First-principles data

Li5Be2Cd3P5 (P1), spin-restricted by r2SCAN meta-GGA → energy of formation -0.53 eV/atom
ScCo2RuB2 (Cmmm) by GGA-PBE → energy of formation -0.51 eV/atom
CsH4F5 (I4_1/a) by r2SCAN meta-GGA → energy of formation -2.00 eV/atom
YPd3Be (Pm-3m) by r2SCAN meta-GGA → energy of formation -0.68 eV/atom